RPBE//r²SCAN+rVV10 run on BaF2(111), reaction Ba(acac)2* → Ba vacancy + Ba(acac)2(g) at a top Ba atom (originally bonded to 7 F), 1.48 nm² cell (remark: not checked against measurements) finished: energy change on desorption of the etch product = 1.93 eV
r2SCAN meta-GGA run on polar orthorhombic (Pca21) ZrO2 with Sc on 3.12% of the cation sites and V on 3.12% of the cation sites, stress-free, one quasi-random Zr30ScVO64 cell, single domain, axis 1 the long one and 3 along the polarization as counted from fluorite (remark: not checked against measurements) finished: C44 = 79 GPa, C55 = 69 GPa, C66 = 106 GPa
r²SCAN+rVV10 run on a shorted capacitor of tetragonal (P4mm) PbZr0.5Ti0.5O3 (001) between MoO2-ended SrMoO3(001) electrodes, 17 cation planes thick, ending in PbO, ordered alloy, cubic perovskite SrMoO3 strained to fit the film, abrupt single-domain model (remark: not checked against measurements; sensitive to spin; carriers spilled into the film in r2SCAN+rVV10, so barriers and fields reflect a pinned band edge, not the interface) finished: D at the film center = 74.5 μC/cm2
RPBE on r²SCAN geometries run on TaC (Fm-3m), dissolved Cu, rich limits set by the pure elements or spontaneous vacancies, ignoring other compounds (remark: the same calculation in r2SCAN missed its lab check) finished: activation energy for Ta-vacancy-mediated diffusion at equilibrium under Ta-rich conditions, referenced to the most stable site = 6.74 eV, Q (V_C mechanism, equilibrium, Ta-rich, from the most stable site) = 2.57 eV, Q (V_Ta mechanism, equilibrium, C-rich, from the most stable site) = 6.15 eV, activation energy for C-vacancy-mediated diffusion at equilibrium under C-rich conditions, referenced to the most stable site = 3.64 eV
LAK on r²SCAN geometries run on amorphous InGaZnO4 of low density (4.75 g/cm³), In atom (neighbours O at 2.04, 2.16, 2.16 and 2.24 Å; H at 1.82 Å; nearest metal In at 3.04 Å; 1.66 Å from the defect) at an O vacancy holding one H (charge +1; as H on metal; the missing O was bonded to 2 In and 1 Zn; nearest metals In at 1.7 Å, In at 2.4 Å, Ga at 3.1 Å, Zn at 3.3 Å and In at 3.6 Å) (remark: such values missed their lab check, which had only other elements; a learned potential made the glass) finished: nuclear quadrupole interaction constant C_Q(¹¹⁵In) = -296 MHz, asymmetry η_Q of the quadrupole coupling tensor = 0.62
HSE06 hybrid DFT run on 3C-SiC (F-43m), interstitial chromium atom (Cr(i)) (remark: a lower state may be missing; less sure for a partly filled d or f shell; a charge may not be stable; this method missed its lab check) finished: transition level ε(+3/+2) measured from the VBM = 0.17 eV, transition level ε(+3/+2) measured down from the CBM = 2.05 eV
rev-vdW-DF2 run on the reaction CHCHCHCO* + O* → CCHCHCO* + OH* on Rh(111) (remark: this method missed its lab check) finished: E_act vs. separately adsorbed reactants = 1.28 eV
r2SCAN meta-GGA run on O_i in a-Ga-Zn-O (Ga:Zn = 2:1), charge 0, as a peroxide ion, with O bonded to Ga at 2.06 Å, Ga at 2.22 Å, and O bonded to Ga at 1.95 Å, Ga at 2.08 Å (remark: a learned potential made the glass) finished: O–O bond length = 1.462 Å, highest defect-mode frequency in the harmonic, fixed-host approximation = 929 1/cm, mean Bader atomic charge Q_B of the specified O atoms = -0.72 e